First-principles data

According to r²SCAN+rVV10, Pca2₁ Hf0.75Zr0.25O2 with 6.25% Al on cation sites, compensated by vacancies on 1.56% of O sites (no applied stress, one quasirandom Hf23Zr7Al2O63 supercell, single-domain homogeneous reversal by way of the T phase (P4_2/nmc)) (remark: this method missed its lab check; the tetragonal structure is distorted; real films switch at far lower fields) has an intrinsic coercive field for forward switching, from the steepest slope of the energy path of 11.1 MV/cm and an intrinsic coercive field from max. dE/dP along the path, backward switching of 7.6 MV/cm.
According to DFT-r2SCAN, polar orthorhombic (Pca21) Hf0.5Zr0.5O2 with Ba on 6.25% of the cation sites and compensating vacancies on 3.12% of the O sites ((111) film at +2% biaxial strain, one quasi-random Hf15Zr15Ba2O62 cell, uniform polarization reversal with oxygen crossing the cation planes, through Pbcm) (remark: the same calculation in r2SCAN+rVV10 missed its lab check; the polar phase is strongly distorted; real films switch at far lower fields) has an intrinsic coercive field for forward switching, from the steepest slope of the energy path of 14.6 MV/cm and an intrinsic coercive field from max. dE/dP along the path, backward switching of 15.4 MV/cm.
At the DFT-r2SCAN level, polar orthorhombic (Pca21) HfO2 with Gd on 6.25% of the cation sites and compensating vacancies on 1.56% of the O sites ((111) film at 0% biaxial strain, one quasi-random Hf30Gd2O63 cell, uniform polarization reversal with the polar and spacer layers swapping roles) (remark: the same calculation in r2SCAN+rVV10 missed its lab check; real films switch at far lower fields) shows an intrinsic coercive field for forward switching, from the steepest slope of the energy path of 14.3 MV/cm and an intrinsic coercive field from max. dE/dP along the path, backward switching of 10.5 MV/cm.
According to DFT (LDA), polar Pca2₁ ZrO2 with cation-site fractions of 3.12% Sr and 3.12% Mo (no applied stress, one quasirandom Zr30SrMoO64 supercell, single-domain homogeneous reversal by way of the T phase (P4_2/nmc)) (remark: the same calculation in r2SCAN+rVV10 missed its lab check; real films switch at far lower fields) has an intrinsic coercive field for forward switching, from the steepest slope of the energy path of 8.4 MV/cm and an intrinsic coercive field from max. dE/dP along the path, backward switching of 9.2 MV/cm.
According to r²SCAN+rVV10, Pca2₁ HfO2 with 6.25% La on cation sites, compensated by vacancies on 1.56% of O sites (+2% biaxially strained (001) film, disorder represented by a single Hf30La2O63 SQS, concerted polarization flip via Pbcm as the oxygens pass between cations from one side of their plane to the other) (remark: this method missed its lab check; real films switch at far lower fields) has an intrinsic coercive field for forward switching, from the steepest slope of the energy path of 16.8 MV/cm and an intrinsic coercive field from max. dE/dP along the path, backward switching of 16.6 MV/cm.
At the DFT (LDA) level, Hf0.5Zr0.5O2 in space group Pca2₁ (No. 29) ((011)-oriented film at +2% epitaxial strain, biaxial, one Hf16Zr16O64 special quasirandom structure, uniform switching through the t-phase) (remark: the same calculation in r2SCAN+rVV10 missed its lab check; the tetragonal structure is distorted; real films switch at far lower fields) shows an intrinsic coercive field for forward switching, from the steepest slope of the energy path of 14.7 MV/cm and an intrinsic coercive field from max. dE/dP along the path, backward switching of 14.2 MV/cm.
According to DFT-PBEsol, Pca2₁ HfO2 with 6.25% Y on cation sites, compensated by vacancies on 1.56% of O sites (-3% biaxially strained (111) film, disorder represented by a single Hf30Y2O63 SQS, concerted polarization flip via Pbcm as the oxygens pass between cations from one side of their plane to the other) (remark: the same calculation in r2SCAN+rVV10 missed its lab check; real films switch at far lower fields) has an intrinsic coercive field for forward switching, from the steepest slope of the energy path of 15.8 MV/cm and an intrinsic coercive field from max. dE/dP along the path, backward switching of 15.7 MV/cm.
According to r²SCAN+rVV10, polar Pca2₁ ZrO2 with cation-site fractions of 6.25% La and 6.25% Ta ((001)-oriented film at -2% epitaxial strain, biaxial, one Zr28La2Ta2O64 special quasirandom structure, uniform switching through the t-phase) (remark: this method missed its lab check; real films switch at far lower fields) has an intrinsic coercive field for forward switching, from the steepest slope of the energy path of 8.0 MV/cm and an intrinsic coercive field from max. dE/dP along the path, backward switching of 8.8 MV/cm.
According to r²SCAN+rVV10, the polar Pca2₁ phase of ZrO2 with 6.25 cat.% Al and Cl on 3.12% of anion sites (stress-free, one Zr30Al2O62Cl2 SQS, homogeneous ferroelectric reversal, oxygen shifting across the cation planes via the Pbcm phase) (remark: this method missed its lab check; real films switch at far lower fields) has an intrinsic coercive field for forward switching, from the steepest slope of the energy path of 16.4 MV/cm and an intrinsic coercive field from max. dE/dP along the path, backward switching of 16.4 MV/cm.
At the r²SCAN+rVV10 level, wurtzite-structure AlN containing 4.17 at.% boron and 4.17 at.% lutetium relative to total cations (zero pressure, single Al44B2Lu2N48 SQS realization, uniform (no nucleation or domain walls) switching through the layered hexagonal structure) (remark: this method missed its lab check; real films switch at far lower fields) shows an intrinsic coercive field for forward switching, from the steepest slope of the energy path of 32.2 MV/cm and an intrinsic coercive field from max. dE/dP along the path, backward switching of 32.5 MV/cm.
According to DFT-r2SCAN, wurtzite Al0.75Sc0.25N with Ca on 4.17% of the cation sites and Hf on 4.17% of the cation sites (stress-free, one quasi-random Al32Sc12Hf2Ca2N48 cell, uniform polarization reversal through the layered hexagonal structure) (remark: the same calculation in r2SCAN+rVV10 missed its lab check; real films switch at far lower fields) has an intrinsic coercive field for forward switching, from the steepest slope of the energy path of 15.8 MV/cm and an intrinsic coercive field from max. dE/dP along the path, backward switching of 13.6 MV/cm.
According to r²SCAN+rVV10, wurtzite-structure Al0.75Sc0.25N containing 2.08 at.% calcium and 2.08 at.% silicon relative to total cations (zero pressure, single Al34Sc12SiCaN48 SQS realization, uniform (no nucleation or domain walls) switching through the layered hexagonal structure) (remark: this method missed its lab check; real films switch at far lower fields) has an intrinsic coercive field for forward switching, from the steepest slope of the energy path of 18.5 MV/cm and an intrinsic coercive field from max. dE/dP along the path, backward switching of 17.3 MV/cm.
According to DFT (LDA), wurtzite-structure Al0.67Sc0.33N containing 4.17 at.% calcium and 4.17 at.% hafnium relative to total cations (zero pressure, single Al28Sc16Hf2Ca2N48 SQS realization, uniform (no nucleation or domain walls) switching through the layered hexagonal structure) (remark: the same calculation in r2SCAN+rVV10 missed its lab check; real films switch at far lower fields) has an intrinsic coercive field for forward switching, from the steepest slope of the energy path of 6.1 MV/cm and an intrinsic coercive field from max. dE/dP along the path, backward switching of 4.6 MV/cm.
At the DFT (LDA) level, wurtzite-structure AlN containing 12.5 at.% gallium and 12.5 at.% gadolinium relative to total cations (zero pressure, single Al36Ga6Gd6N48 SQS realization, uniform (no nucleation or domain walls) switching through the layered hexagonal structure) (remark: the same calculation in r2SCAN+rVV10 missed its lab check; real films switch at far lower fields) shows an intrinsic coercive field for forward switching, from the steepest slope of the energy path of 27.0 MV/cm and an intrinsic coercive field from max. dE/dP along the path, backward switching of 27.4 MV/cm.
At the DFT-PBEsol level, o-ZrO2 (Pca2_1) anion-codoped with N (3.12% of the anion sites) and Cl (3.12% of the anion sites) (Zr32O60N2Cl2 simulation cell under stress-free conditions, homogeneous 180° switching through the Pbcm structure with oxygen crossing the metal-atom planes) (remark: the same calculation in r2SCAN+rVV10 missed its lab check; real films switch at far lower fields) shows an intrinsic coercive field for forward switching, from the steepest slope of the energy path of 13.1 MV/cm and an intrinsic coercive field from max. dE/dP along the path, backward switching of 12.9 MV/cm.
At the DFT (LDA) level, Pca2₁ HfO2 with 12.5% Y on cation sites, compensated by vacancies on 3.12% of O sites (-2% biaxially strained (001) film, disorder represented by a single Hf28Y4O62 SQS, concerted polarization flip via Pbcm as the oxygens pass between cations from one side of their plane to the other) (remark: the same calculation in r2SCAN+rVV10 missed its lab check; real films switch at far lower fields) shows an intrinsic coercive field for forward switching, from the steepest slope of the energy path of 25.5 MV/cm and an intrinsic coercive field from max. dE/dP along the path, backward switching of 18.9 MV/cm.